Calculated properties

Crystal  Space group  System  Method  Remark  Result
SnPb  Fm-3m  -  GGA-PBEsol  doubtful  average electron speed at the Fermi level 14.73 10⁵ m/s
Ag1 Cu1 Sn1  No. 156  -  GGA-PBEsol  doubtful  average electron speed at the Fermi level 9.705 10⁵ m/s
Ca1 Sn1  No. 63  +2% strain along [001], no Poisson relaxation  GGA-PBE  doubtful  average electron speed at the Fermi level 3.930 10⁵ m/s
L12 AuCu$_3$  No. 221  biaxially strained by +1.6% in the (001) plane  r²SCAN  doubtful  average electron speed at the Fermi level 8.804 10⁵ m/s
Ag2 Au1 Zn1  No. 25  -  optB88-vdW  doubtful  average electron speed at the Fermi level 10.68 10⁵ m/s
B2 GdMg  Pm-3m  -  GGA-PBEsol  -  average electron speed at the Fermi level 2.700 10⁵ m/s; highest spin moment of any atom 6.961 Bohr magnetons
Au1 Th1  No. 63  biaxially strained by +3% in the (001) plane  LDA+SOC  doubtful  average electron speed at the Fermi level 3.012 10⁵ m/s
rhombohedral elemental antimony  No. 166  under biaxial strain of -1.5% in the (0001) plane, other dimensions fixed  revPBE+D3(BJ)  -  average electron speed at the Fermi level 6.230 10⁵ m/s; E$_{strained}$ − E$_{unstrained}$ 6.144 meV atom⁻¹; avg. in-plane stress (+ = tension) -1.846 GPa